Within PBE0-D3(BJ) on r2SCAN+rVV10 geometries, the reaction Ga-O + HBr → Ga-Br + H-O of one molecule with one Ga-O bond in InGaZnO<sub>4</sub> in non-crystalline form (representative 1.89 Å Ga–O bond, attacked Ga with 5 O neighbours, leaving O with 2 Ga, 1 Zn, 1 In at 97°, 99°, 136° to the bond) (remark: a learned potential made the glass; the molecule falls apart with no barrier; the attacked bond doesn't fully break) is found to have a theoretical Γ–Γ gap of the periodic cell in the product configuration of 3.31 eV. The reaction As-As + HF → As-F + H-As of one molecule with one As-As bond in As<sub>2</sub>Se<sub>3</sub> in non-crystalline form (one 2.55 Å As–As bond picked for a low transition state, attacked As bonded to 2 Se and 1 As, leaving As bonded to 2 Se and 1 As at 101° and 103° to the bond) was studied in PBE0-D3(BJ) on r2SCAN+rVV10 geometries (remark: a learned potential made the glass; the highest of 3 saddles), where its theoretical E<sub>g</sub>(Γ) at the transition state equals 2.41 eV. Within PBE0-D3(BJ) on r2SCAN+rVV10 geometries, the reaction Si-O + HCl → Si-Cl + H-O of one molecule with one Si-O bond in MgSiO<sub>3</sub> in non-crystalline form (at one 1.55 Å bond of the attacked SiO4 unit, selected for low transition-state energy, the leaving O bridging 1 Si and 1 Mg at an angle of 151°) (remark: a learned potential made the glass; the molecule falls apart with no barrier; the attacked bond doesn't fully break) is found to have a theoretical Γ–Γ gap of the periodic cell in the product configuration of 6.11 eV. The reaction Al-O + HCl → Al-Cl + H-O of one molecule with one Al-O bond in Al<sub>2</sub>SiO<sub>5</sub> in non-crystalline form (single representative site, r(Al–O) = 1.75 Å, 4 O on the attacked Al, 1 Si + 2 Al on the leaving O, angles to the bond 116°/150°) was studied in PBE0-D3(BJ) on r2SCAN+rVV10 geometries (remark: a learned potential made the glass; the attacked bond doesn't fully break), where its theoretical Γ–Γ gap of the periodic cell in the product configuration equals 5.98 eV. Within PBE0-D3(BJ) on r2SCAN+rVV10 geometries, the reaction Al-N + H2S → Al-SH + H-N of one molecule with one Al-N bond in amorphous AlN (at one 1.81 Å bond picked for a low transition state and for a low product, with the attacked Al bonded to 4 N, and the leaving N to 4 Al at angles of 86°, 109° and 126° to the bond) (remark: a learned potential made the glass; the attacked bond doesn't fully break) is found to have a theoretical E<sub>g</sub>(Γ) at the transition state of 4.31 eV and a theoretical Γ–Γ gap of the periodic cell in the product configuration of 4.26 eV. The reaction Si-CH3 + HBr → Si-Br + CH4 of one molecule with one Si-CH3 bond in hydrogenated amorphous silicon carbide (SiC:H) with 42% H (modelled as Si40C44H60) (at one 1.86 Å bond picked as typical, with the attacked Si bonded to 4 C, and the leaving C to 3 H and 1 Si at angles of 107°, 113° and 114° to the bond) was studied in PBE0-D3(BJ) on r2SCAN+rVV10 geometries (remark: the glass is a bond-switching model), where its theoretical gamma-point energy gap of the simulation cell before exposure to the molecule equals 4.35 eV, its theoretical E<sub>g</sub> (supercell, Γ, pre-reaction complex) equals 4.34 eV and its theoretical Γ–Γ gap of the periodic cell in the product configuration equals 4.42 eV.